First-principles data

LDA gives the (010) face of C2 Ti1 Zr2 (space group C2/m) (9.3 Å film) a work function of 3.45 eV.